{"compound": "hydroxyl-covered hexagonal La2O3(0001) bearing 10.0 OH groups per square nanometer", "system": "surface O atom (bonded to 5 La; 3.3 Å below the adsorbate-free surface's top heavy atom) beside reacted Cl2 (split into 2 × Cl (on La)), coverage 0.83 × 10¹⁴ cm⁻²", "method": "r²SCAN ΔSCF on r²SCAN+rVV10 geometries", "remark": "its lab check passed, but had no case like this; one of several forms of this termination; the surface is metastable, as it has a lower form; the substrate's O line converged slowly; other products may be lower", "initial-state part of the O 1s shift (relative to the substrate's own line) [eV]": -0.27}
{"compound": "(0001)-oriented α-Al2O3 with its surface hydroxylated to 15.3 bridging OH per nm²", "system": "O atom (in CH3AlClO3; bonded to 2 O) of the adsorbed product of the step O-AlMeCl* + O3 → O-AlCl(CH2-OOOH)* (earlier: AlMe2Cl monomer binds at O-H and loses Me as CH4), coverage 0.73 × 10¹⁴ cm⁻²", "method": "r²SCAN ΔSCF on r²SCAN+rVV10 geometries", "remark": "its lab check passed, but had no case like this; the product may have lower forms", "initial-state part of the O 1s shift (relative to the substrate's own line) [eV]": 4.31}
{"compound": "α-cristobalite SiO2(101) surface with 4.9 single silanol groups per nm²", "system": "surface O atom (bonded to Si, and to Fe of the adsorbate; 0.3 Å below the adsorbate-free surface's top heavy atom) beside the adsorbed product of the step O-Fe(C5H5)* + HCOOH → O-Fe(O2CH)* + CpH (earlier: FeCp2 binds at O-H and loses Cp as CpH), coverage 0.61 × 10¹⁴ cm⁻²", "method": "r²SCAN ΔSCF on r²SCAN+rVV10 geometries", "remark": "its lab check passed, but had no case like this; the product may have lower forms", "initial-state part of the O 1s shift (relative to the substrate's own line) [eV]": -1.03}
{"compound": "bare monoclinic HfO2(001)", "system": "O atom (bonded to H and O; donating an H bond to O) of intact adsorbed H2O2, coverage 0.95 per nm²", "method": "r²SCAN ΔSCF on r²SCAN+rVV10 geometries", "remark": "not checked against measurements; the surface is metastable, as it has a lower form; at best metastable, as a reacted form is lower; a bond of the surface opens", "initial-state part of the O 1s shift (relative to O bonded to H and O in gaseous H2O2) [eV]": 0.88}
{"compound": "bare Ge(100) slab with p(2×2) dimer buckling", "system": "O atom (bonded to O, and to Ge of the surface; one of 2 alike) of intact adsorbed O2, coverage 0.78 × 10¹⁴ cm⁻²", "method": "r²SCAN ΔSCF on r²SCAN+rVV10 geometries", "remark": "not checked against measurements; at best metastable, as a reacted form is lower", "initial-state part of the O 1s shift (relative to O bonded to 2 H in gaseous H2O) [eV]": 0.86}
{"compound": "beta-Ga2O3 (010) (clean surface)", "system": "O atom (in O2; bonded to O, and to Ga of the surface; accepting an H bond from O; one of 2 alike) of reacted H2O2 (split into O2 (on Ga) and 2 × H (on O)), coverage 0.73 × 10¹⁴ cm⁻²", "method": "r²SCAN ΔSCF on r²SCAN+rVV10 geometries", "remark": "not checked against measurements; the surface is metastable, as it has a lower form; other products may be lower", "initial-state part of the O 1s shift (relative to O bonded to H and O in gaseous H2O2) [eV]": -0.25}